formula, case, theory, remark, result
reaction CH3C(O)OOH + GeH4 → CH3COOH + GeH3(OH) in aqueous solution, "undissociated molecules at 1 mol/L in pure water, no explicit solvent", PBE0-D3(BJ)/SMD//B3LYP-D4, checked against only a few measurements, Δ_rG(25 °C) -352.1 kJ/mol
reaction CH3C(O)OOH + Si(OH)3(SnH3) → CH3COOH + Si(OH)3(OSnH3) in aqueous solution, "undissociated molecules at 1 mol/L in pure water, no explicit solvent", r2SCAN-D4/SMD//B3LYP-D4, checked against only a few measurements, Δ_rG(25 °C) -456.1 kJ/mol
reaction Br2 + InCl2(PH2)(H2O) → PH2Br + InBrCl2(H2O) in aqueous solution, "undissociated molecules at 1 mol/L in pure water, no explicit solvent", r2SCAN-D4/SMD//B3LYP-D4, checked against only a few measurements, Δ_rG(25 °C) -175.8 kJ/mol
the aqueous reaction H2SO4 + Hf(OH)3(OHf(OH)3) → S(O)2(OH)(OHf(OH)3) + Hf(OH)4, "undissociated molecules at 1 mol/L in pure water, no explicit solvent", LC-ωPBE-D3(BJ)/SMD//B3LYP-D4, checked against only a few measurements, Δ_rG(25 °C) -36.6 kJ/mol
reaction HF + Si(OH)3(CH2OH) → CH3OH + SiF(OH)3 in aqueous solution, "undissociated molecules at 1 mol/L in pure water, no explicit solvent", ωB97M-V/SMD//B3LYP-D4, checked against only a few measurements; the continuum hydrates HF too weakly, "Δ_rG(25 °C) -152.4 kJ/mol; reaction energy (electronic, no ZPE or thermal corrections) -148.8 kJ/mol"
reaction H2O2 + Si(SiH3)3(OSiH3) → H2O + Si(SiH3)2(OSiH3)2 in aqueous solution, "undissociated molecules at 1 mol/L in pure water, no explicit solvent", ωB97M-V/SMD//B3LYP-D4, checked against only a few measurements, "Δ_rG(25 °C) -517.2 kJ/mol; reaction energy (electronic, no ZPE or thermal corrections) -532.4 kJ/mol"
aqueous reaction H2O + Si(OH)3(OSi(OH)(OSi(OH)3)2) → Si(OH)4 + Si(OH)3(OSi(OH)2(OSi(OH)3)), "undissociated molecules at 1 mol/L in pure water, no explicit solvent", ωB97M-V/C-PCM//B3LYP-D4, checked against only a few measurements, Δ_rG(25 °C) 18.9 kJ/mol
the aqueous reaction H2O + GeCl(OH)2(OGeH3) → GeH3(OH) + GeCl(OH)3, "undissociated molecules at 1 mol/L in pure water, no explicit solvent", DLPNO-CCSD(T)/CBS//B3LYP-D4 plus ωB97M-V/SMD solvation, checked against only a few measurements, Δ_rG(25 °C) -0.1 kJ/mol
reaction NH3 + Si(OH)(NH2)2(NHSiH3) → SiH3(NH2) + Si(OH)(NH2)3 in aqueous solution, "undissociated molecules at 1 mol/L in pure water, no explicit solvent", ωB97M-V/SMD//B3LYP-D4, checked against only a few measurements, "Δ_rG(25 °C) 10.9 kJ/mol; reaction energy (electronic, no ZPE or thermal corrections) 15.6 kJ/mol"
aqueous reaction H13FSi9 (SMILES F[Si]12[SiH2][SiH]3[SiH2][SiH]([SiH2][SiH]1[SiH2]3)[SiH2]2) + H2O → H15FOSi9 (SMILES O[Si]1(F)[SiH2][SiH]2[SiH2][SiH2][SiH2][SiH]([SiH2]2)[SiH2]1), "undissociated molecules at 1 mol/L in pure water, no explicit solvent", PBE0-D3(BJ)/SMD//B3LYP-D4, checked against only a few measurements, Δ_rG(25 °C) -56.8 kJ/mol
reaction SiF2(GeH3)2 + H2O → SiF2(OH)(GeH3) + GeH4 in aqueous solution, "undissociated molecules at 1 mol/L in pure water, no explicit solvent", r2SCAN-D4/SMD//B3LYP-D4, checked against only a few measurements, Δ_rG(25 °C) -110.2 kJ/mol
the aqueous reaction H3PO4 + Si(OH)(OSiH3)2(NHSiH3) → Si(OH)(OSiH3)(NHSiH3)(OP(O)(OH)2) + SiH3(OH), "undissociated molecules at 1 mol/L in pure water, no explicit solvent", r2SCAN-D4/SMD//B3LYP-D4, checked against only a few measurements, Δ_rG(25 °C) 9.8 kJ/mol
reaction of Ta(O)(OH)2(NHTa(O)(OH)2) with H3PO4 in water to give Ta(O)(OH)2(OP(O)(OH)2) and Ta(O)(OH)2(NH2), "undissociated molecules at 1 mol/L in pure water, no explicit solvent", PBE0-D3(BJ)/SMD//B3LYP-D4, checked against only a few measurements, Δ_rG(25 °C) -46.9 kJ/mol
reaction H2O + SiF(OH)2(OSiH3) → HF + Si(OH)3(OSiH3) in aqueous solution, "undissociated molecules at 1 mol/L in pure water, no explicit solvent", PBE0-D3(BJ)/SMD//B3LYP-D4, checked against only a few measurements; the continuum hydrates HF too weakly, Δ_rG(25 °C) 31.6 kJ/mol
HCl + Sc(OH)2(OSc(OH)2(H2O))(H2O) → ScCl(OH)2(H2O) + Sc(OH)3(H2O) in aqueous solution, "undissociated molecules at 1 mol/L in pure water, no explicit solvent", DLPNO-CCSD(T)/CBS//B3LYP-D4 plus ωB97M-V/SMD solvation, checked against only a few measurements, Δ_rG(25 °C) -35.0 kJ/mol
reaction CH3C(O)OOH + SiF(OH)2(SiH3) → CH3COOH + SiF(OH)2(OSiH3) in aqueous solution, "undissociated molecules at 1 mol/L in pure water, no explicit solvent", r2SCAN-D4/SMD//B3LYP-D4, checked against only a few measurements, Δ_rG(25 °C) -528.7 kJ/mol
aqueous reaction H3PO4 + Zn(OH)(OGa(OH)2(H2O))(H2O)2 → Zn(OH)(OP(O)(OH)2)(H2O)2 + Ga(OH)3(H2O), "undissociated molecules at 1 mol/L in pure water, no explicit solvent", r2SCAN-D4/SMD//B3LYP-D4, checked against only a few measurements, Δ_rG(25 °C) -1.4 kJ/mol
the aqueous reaction HF + GaCl2(SbH2)(H2O) → GaFCl2(H2O) + SbH3, "undissociated molecules at 1 mol/L in pure water, no explicit solvent", ωB97M-V/C-PCM//B3LYP-D4, checked against only a few measurements, Δ_rG(25 °C) -23.0 kJ/mol
the aqueous reaction HOOCCOOH + Zn(OH)(OSn(OH)3)(H2O)2 → Sn(OH)3(OC(O)(C(O)(OH))) + Zn(OH)2(H2O)2, "undissociated molecules at 1 mol/L in pure water, no explicit solvent", LC-ωPBE-D3(BJ)/SMD//B3LYP-D4, checked against only a few measurements, Δ_rG(25 °C) -3.7 kJ/mol
reaction H2O2 + SiH(SiH3)3 → Si(OOH)(SiH3)3 + H2 in aqueous solution, "undissociated molecules at 1 mol/L in pure water, no explicit solvent", ωB97M-V/SMD//B3LYP-D4, checked against only a few measurements, "Δ_rG(25 °C) -20.6 kJ/mol; reaction energy (electronic, no ZPE or thermal corrections) -18.9 kJ/mol"
aqueous reaction Si(OH)2(NH2)(N(SiH3)2) + H3PO4 → Si(OH)2(NH2)(OP(O)(OH)2) + SiH3(NHSiH3), "undissociated molecules at 1 mol/L in pure water, no explicit solvent", DLPNO-CCSD(T)/CBS//B3LYP-D4 plus ωB97M-V/SMD solvation, checked against only a few measurements, Δ_rG(25 °C) -46.3 kJ/mol
reaction HF + SiF(CH2SiH3)3 → SiH3(CH3) + SiF2(CH2SiH3)2 in aqueous solution, "undissociated molecules at 1 mol/L in pure water, no explicit solvent", r2SCAN-D4/SMD//B3LYP-D4, checked against only a few measurements; the continuum hydrates HF too weakly, Δ_rG(25 °C) -137.6 kJ/mol
forward reaction of the aqueous equilibrium HCl + [Ga(OH)3(NH2)]⁻ ⇌ NH3 + [GaCl(OH)3]⁻, "undissociated molecules at 1 mol/L in pure water, no explicit solvent", DLPNO-CCSD(T)/CBS//B3LYP-D4 plus ωB97M-V/SMD solvation, checked against only a few measurements, Δ_rG(25 °C) -124.0 kJ/mol
the aqueous reaction H2O + Si(OH)3(NHSiH3) → SiH3(NH2) + Si(OH)4, "undissociated molecules at 1 mol/L in pure water, no explicit solvent", LC-ωPBE-D3(BJ)/SMD//B3LYP-D4, checked against only a few measurements, Δ_rG(25 °C) -33.6 kJ/mol